Simulation summary

- tetragonal Ag$_{2}$Ca$_{2}$Y in P4/mbm: r²SCAN absorption cross section per unit volume of a small sphere in water from 400 to 700 nm 34 μm²/μm³, absorption cross section per unit volume of a small sphere in water from 700 to 1350 nm 5.4 μm²/μm³
- ScPd2Ge3 in I4/mmm: r²SCAN absorption cross section per unit volume of a small sphere in water from 400 to 700 nm 15 μm²/μm³, absorption cross section per unit volume of a small sphere in water from 700 to 1350 nm 4.2 μm²/μm³
- orthorhombic Al$_{2}$Au$_{5}$Sr in Immm: r²SCAN absorption cross section per unit volume of a small sphere in water from 400 to 700 nm 23 μm²/μm³, absorption cross section per unit volume of a small sphere in water from 700 to 1350 nm 3.2 μm²/μm³
- monoclinic Ca$_{4}$Ir$_{2}$Ru in C2/m: r²SCAN absorption cross section per unit volume of a small sphere in water from 400 to 700 nm 9.6 μm²/μm³, absorption cross section per unit volume of a small sphere in water from 700 to 1350 nm 4.5 μm²/μm³
- LiNi6Si6 in P6/mmm: r²SCAN absorption cross section per unit volume of a small sphere in water from 400 to 700 nm 15 μm²/μm³, absorption cross section per unit volume of a small sphere in water from 700 to 1350 nm 4.9 μm²/μm³
- tetragonal Co$_{4}$Ga$_{3}$Sc in P4/mmm: r²SCAN absorption cross section per unit volume of a small sphere in water from 400 to 700 nm 13 μm²/μm³, absorption cross section per unit volume of a small sphere in water from 700 to 1350 nm 5.3 μm²/μm³
- orthorhombic Ge$_{4}$La$_{3}$Pd$_{2}$Ru$_{2}$ in Immm: r²SCAN absorption cross section per unit volume of a small sphere in water from 400 to 700 nm 16 μm²/μm³, absorption cross section per unit volume of a small sphere in water from 700 to 1350 nm 7.0 μm²/μm³
- monoclinic Hf$_{2}$Mg$_{3}$N$_{6}$Nb in C2/m: r²SCAN absorption cross section per unit volume of a small sphere in water from 400 to 700 nm 2.4 μm²/μm³, absorption cross section per unit volume of a small sphere in water from 700 to 1350 nm 12 μm²/μm³
- tetragonal NiPd$_{2}$Zn$_{3}$ in P4/mmm: r²SCAN absorption cross section per unit volume of a small sphere in water from 400 to 700 nm 24 μm²/μm³, absorption cross section per unit volume of a small sphere in water from 700 to 1350 nm 5.4 μm²/μm³
- tetragonal CuGe$_{3}$Sr$_{2}$Zn$_{4}$ in P$\bar{4}$m2: r²SCAN absorption cross section per unit volume of a small sphere in water from 400 to 700 nm 13 μm²/μm³, absorption cross section per unit volume of a small sphere in water from 700 to 1350 nm 7.6 μm²/μm³
- monoclinic NbPd$_{6}$Pt$_{2}$ in C2/m: r²SCAN absorption cross section per unit volume of a small sphere in water from 400 to 700 nm 10 μm²/μm³, absorption cross section per unit volume of a small sphere in water from 700 to 1350 nm 3.1 μm²/μm³
- La8Au2In in C2/m: r²SCAN absorption cross section per unit volume of a small sphere in water from 400 to 700 nm 19 μm²/μm³, absorption cross section per unit volume of a small sphere in water from 700 to 1350 nm 3.9 μm²/μm³